DFT results

| compound | symmetry | system | method | remark | magnetic moment [μB per atom] |
|---|---|---|---|---|---|
| FeNb2O6 | C2/m | (001) surface, 17.9 Å film | r2SCAN | - | 0.4 |
| Na2OsRuF12 | C2 | - | r2SCAN | - | 0.4 |
| Ni7Al | I4/mmm | (100) surface, 7.0 Å film | r2SCAN | - | 0.5 |
| FePt3Ga(001) surface | C2/c | thickness t = 8.7 Å | r2SCAN | - | 0.8 |
| VCr2(001) surface | I4/mmm | thickness t = 4.3 Å | PBEsol+SOC | doubtful | 1.2 |
| M-type gadolinium orthotantalate(110) surface | C2/c | thickness t = 14.4 Å | HSEsol | - | 1.2 |
| Ta3V3SiGe2 | P-62m | - | LDA | - | 0.2 |
| copper trifluoride (CuF3) | C2/m | - | r²SCAN+D4 | - | 0.5 |
| Sc4TiIn5(101) surface | P4/mmm | thickness t = 9.3 Å | r2SCAN | doubtful: two programs disagree under PBEsol | 0.2 |
| MnNi2Zn | Fm-3m | - | HISS | - | 1.3 |
| WFePt2(100) surface | I4/mmm | thickness t = 7.5 Å | r2SCAN | - | 0.6 |
| titanium orthosilicate (TiSiO4) | - | (010) surface slab, thickness t ≈ 9 Å (ordered-cell indices), Se substitution at the outermost O sites | r2SCAN | - | 0.1 |